DFT results

Q: What does PET-OMat-S (machine-learned potential) give for Nb1 O8 Ti1 V2 [#12] ((010) in-plane biaxial strain of +1%, no out-of-plane cell relaxation)?
A: The elastic strain energy is 2.591 meV/atom and the average in-plane stress (tensile positive) is 3.638 GPa.

Task: estimate the EAM (force field) result for Co5 Pd1 [#164] (uniaxial strain ε = -0.8% along [1-100]).
Answer: elastic strain energy 0.352 meV/atom and uniaxial tensile stress (negative in compression) -1.181 GPa

Task: estimate the GGA-PBE result for carobbiite (potassium fluoride) (+1.2% isotropic strain within the (111) plane).
Answer: elastic strain energy 0.567 meV/atom and average in-plane stress (tensile positive) 0.582 GPa

Q: What does Stillinger-Weber (force field) give for a sheet of WMoS2Se2 (+0.8% uniaxial strain along a shortest lattice vector)?
A: The elastic strain energy is 0.653 meV/atom and the uniaxial stress (tension positive) is 0.874 N/m.

Task: estimate the EAM (force field) result for NiAl2 [P-3m1] (-0.8% uniaxial strain along [0001]).
Answer: elastic strain energy 0.564 meV/atom and uniaxial tensile stress (negative in compression) -1.702 GPa

Task: estimate the SevenNet-0+D3(BJ) (machine-learned potential) result for In2Ga5N7 [I-4m2] (-0.8% biaxial strain in the (001) plane).
Answer: elastic strain energy 0.945 meV/atom and average in-plane stress (tensile positive) -1.509 GPa

Task: estimate the PBE+D3(BJ) result for trigonal Se [P3221] (+1.6% biaxial strain in the (10-10) plane, other dimensions held).
Answer: elastic strain energy 2.557 meV/atom and average in-plane stress (tensile positive) 1.440 GPa

Q: What does LDA+U give for O6 Pb1 Sr1 Ti2 [#44] (uniaxial strain ε = +3% along [001]) (remark: doubtful: it includes the strain energy of another functional's geometry)?
A: The elastic strain energy is 22.24 meV/atom.

Task: estimate the SevenNet-l3i5+D3(BJ) (machine-learned potential) result for In2 N5 Sc2 Y1 [#160] (uniaxial strain ε = +1.5% along [1-100]).
Answer: elastic strain energy 2.300 meV/atom and uniaxial tensile stress (negative in compression) 3.889 GPa

Q: What does GGA-PBE give for ordered CdSe0.5S0.5 [#31] (+1% isotropic strain within the (001) plane)?
A: The elastic strain energy is 0.613 meV/atom and the average in-plane stress (tensile positive) is 0.432 GPa.

Task: estimate the PET-OMat-S (machine-learned potential) result for ordered Nb0.5Ta0.5Al3 [#12] (-1% isotropic strain within the (001) plane).
Answer: elastic strain energy 2.536 meV/atom and average in-plane stress (tensile positive) -2.626 GPa

Task: estimate the PET-MAD-S 1.6+D3(BJ) (machine-learned potential) result for MgZnO2 [R3m] (-3% biaxial strain in the (0001) plane).
Answer: elastic strain energy 17.54 meV/atom and average in-plane stress (tensile positive) -8.297 GPa